DFT results

r2SCAN gives tetragonal Ca2MgNpN4 (#139) (temp. 300 K) a cubic anharmonic force as a percentage of the harmonic force at classical thermal displacements of 12, a percent 4-phonon contribution to τ⁻¹ of heat-carrying phonons of 8 and a percentage of κ_lat carried by phonon coherences of 4. r2SCAN+rVV10 predicts that cubic ZnTe (temp. 300 K) has a cubic anharmonic force as a percentage of the harmonic force at classical thermal displacements of 22, a percent 4-phonon contribution to τ⁻¹ of heat-carrying phonons of 26 and a percentage of κ_lat carried by phonon coherences of 1. r2SCAN+rVV10 predicts that Sr3TeS2 (P-3m1) (at 300 K) has a cubic anharmonic force as a percentage of the harmonic force at classical thermal displacements of 19, a percent 4-phonon contribution to τ⁻¹ of heat-carrying phonons of 8 and a percentage of κ_lat carried by phonon coherences of 2. r2SCAN+rVV10 gives rhombohedral GaGeTe (#166) (temp. 600 K) a cubic anharmonic force as a percentage of the harmonic force at classical thermal displacements of 23, a percent 4-phonon contribution to τ⁻¹ of heat-carrying phonons of 16 and a percentage of κ_lat carried by phonon coherences of 1.